Computed values

PET-MAD-S 1.6 (machine-learned potential) gives Pb4Si4Ge3C5 in Imm2 (remark: doubtful: the cell and its end members may not have kept one structure) a PbSiGe2–PbSiC2 mixing energy (Amm2 endmembers as reference) of 46.51 meV/atom.

GGA-PBEsol gives Pb4Si4Ge5C3 in Imm2 (remark: doubtful: the cell and its end members may not have kept one structure) a PbSiGe2–PbSiC2 mixing energy (Amm2 endmembers as reference) of 95.36 meV/atom.

PET-MAD-S 1.6 (machine-learned potential) predicts that Pb2Si2GeC3 in Amm2 (remark: doubtful: the cell and its end members may not have kept one structure) has a PbSiGe2–PbSiC2 mixing energy (Amm2 endmembers as reference) of 71.63 meV/atom.